Within r2SCAN+rVV10, the reaction F* + Hf(NEtMe)4 → NEtMe* + HfF(NEtMe)3 (Hf(NEtMe)4 = tetrakis(ethylmethylamido)hafnium) on amorphous HfO₂ bearing 6.7 fluorine atoms per square nanometer (1.19 nm² cell) (remark: crowded by its periodic images; one patch of a glass that a learned potential made; the slab has a lower form) is found to have an atoms-in-molecules (AIM) charge of the reacting F atom at the transition state of -0.78 e and an atoms-in-molecules (AIM) charge of the reacting N atom at the transition state of -1.24 e.